- intermetallic FePtNi₆ (Fm3̄m), Au-for-Pt substitution, on 1 of 4 sublattice sites: WC (remark: doubtful: it includes the strain energy of another functional's geometry) energy of substitution 1.0 eV
- gallium(II) sulfide (R3̄m), As-for-S substitution, +2.4% biaxial strain in the (0001) plane, 1/32 doping: PBE+D3(BJ) energy of substitution 1.7 eV
- NbSi₂C₃ (P3m1), B-for-C substitution (next to 1 Nb and 3 Si), on 1 of 12 sublattice sites: PW91 (remark: doubtful: it includes the strain energy of another functional's geometry) energy of substitution 1.0 eV
- Mg₄GeSiO₈ (Ima2), Ag-for-Mg substitution (site 1 of 4), on 1 of 8 sublattice sites: DFT-PBE energy of substitution 6.6 eV
- HfZrS₄ (hafnium zirconium sulfide) (P2/m), Sb-for-Hf substitution, on 1 of 4 sublattice sites: r2SCAN+rVV10 (remark: doubtful: it includes the strain energy of another functional's geometry) energy of substitution 5.3 eV
- TaNbN2 (P-6m2), V substituting for Ta, 1 in 9: PET-OMat-S (machine-learned potential) energy of substitution 0.1 eV
- intermetallic TaNbCo₆ (P4/mmm), W-for-Ta substitution, on 1 of 4 sublattice sites: MACE-MPA-0 (machine-learned potential) energy of substitution 0.7 eV
- YNbO4 (P2/c), N substituting for O (4-fold site), 1 in 16: DFT-PBE energy of substitution 5.1 eV